## tetragonal rutile O₂Sn, Mg atom occupying a Sn lattice site (MgSn), charge 0, spin 1, about C2v symmetry, nucleus: Sn with 6 O at 2.03 to 2.08 Å, 3.58 Å from the atom with the most spin, mean of 4 alike
HSE results
remark: the isotropic part lacks core polarization
isotropic ¹¹⁹Sn hyperfine coupling constant A_iso: 10.8 MHz
A_dip(¹¹⁹Sn) (A∥ = A_iso + 2A_dip): -0.64 MHz

## Si, complex of H at an interstitial site and a substitutional Sn impurity (Hᵢ–Sn_{Si}), charge 0, spin 1/2, about C3v symmetry, nucleus: Sn with 4 Si at 2.55 to 2.83 Å, part of the defect and with the most spin
DD-PBE0 on HSE06 geometries results
remark: this charge is never the stable one; sensitive to the k-mesh; the isotropic part lacks core polarization
isotropic ¹¹⁹Sn hyperfine coupling constant A_iso: -1308 MHz
A_dip(¹¹⁹Sn) (A∥ = A_iso + 2A_dip): -244 MHz